Computed values

DFT (LDA) run on BN [Fm-3m] finished: bulk modulus = 416 GPa; vs measured: BN (cubic, F-43m): bulk modulus = 369 GPa
PET-OMat-S (machine-learned potential) run on HfCoPt₂Si₄ [Pm] finished: bulk modulus = 135 GPa
PET-OMat-S (machine-learned potential) run on Cd₃GaN [Pm3̄m] finished: bulk modulus = 64 GPa
PET-MAD-S 1.6 (machine-learned potential) run on ordered Sn₀.₅Si₀.₅C [I4̄2d] finished: bulk modulus = 177 GPa
DFT-PBE run on MgCr2Te4 [Fd-3m], at 5 GPa finished: bulk modulus = 71 GPa
MACE-MPA-0 (machine-learned potential) run on MgCr₄O₈ [F4̄3m] finished: bulk modulus = 108 GPa
DFT-PBE run on CsAu₃Se₂ [P3̄m1], at the lattice parameters of RbAu₃Se₂ finished: bulk modulus = 12 GPa
DFT-r2SCAN run on BaMg₂Bi₂ [P3̄m1] finished: bulk modulus = 36 GPa
DFT-PBEsol run on GaBP₂ [P4̄m2] finished: bulk modulus = 117 GPa
PET-OMat-S (machine-learned potential) run on cesium hexachlororuthenate (Cs₂RuCl₆) [Fm3̄m] finished: bulk modulus = 10 GPa
DFT-r2SCAN run on NaLaAsI [P4/mmm] finished: bulk modulus = 43 GPa
PBE+D3(BJ) run on BaAgAs [P6₃/mmc] finished: bulk modulus = 49 GPa